[GGA-PBE] Mn2Na3Sb2As2 (space group P4mm): average volume per atom = 24.7 Å^3/atom
[r2SCAN meta-GGA] NiAs-type cobalt(II) selenide: density ρ = 7.31 g cm⁻³, formation energy with respect to competing phases = 85 meV atom⁻¹, cohesive energy of the solid = 3.85 eV atom⁻¹, density of states at the Fermi level = 0.51 per eV per atom [observed: density 7.65 g/cm³ (288 to 298 K), cohesive energy 721 kJ/mol (heats of formation)]
[r2SCAN+rVV10] TiFeS2I2 (space group Imm2): max. atomic moment = 3.34 μ_B, μ_0M_s = 0.00 T, energy gain of the FM state over the most stable alternative spin configuration = -75.6 meV per magnetic atom
[r2SCAN meta-GGA] PtPb2 (space group Fm-3m): average volume per atom = 25.7 Å^3/atom
[r2SCAN meta-GGA] Ru2V3TaB4 (space group Amm2), nonmagnetic calculation: shear modulus G = 129 GPa, elastic modulus (E) = 337 GPa
[HSE06 hybrid DFT] CoSbO4 (space group I4_1md): ΔE_f = -1.33 eV atom⁻¹
[a fit to the RPA's screening (on r2SCAN's bands)] zinc-blende cadmium sulfide: range-separation parameter μ = 1.22 Å⁻¹
[r2SCANh] KNa(NO3)2 (space group R3m): average volume per atom = 13.7 Å^3/atom
[r2SCAN+U] Mn2TeO6 (space group P4_2/mnm): density ρ = 5.61 g cm⁻³, formation energy with respect to competing phases = -40 meV atom⁻¹ [observed: density 5.72 g/cm³ (trirutile, powder, X-ray density)]
[r2SCAN meta-GGA] AuTbGe (space group P6_3mc): shear modulus G = 50 GPa, elastic modulus (E) = 129 GPa
[HSE06 hybrid DFT] MnRbAs (space group P4/nmm): theoretical band-gap energy = 1.71 eV
[r2SCAN meta-GGA] CrCo2NaS4 (space group P3m1): density ρ = 3.72 g cm⁻³, formation energy with respect to competing phases = 24 meV atom⁻¹, cohesive energy of the solid = 4.09 eV atom⁻¹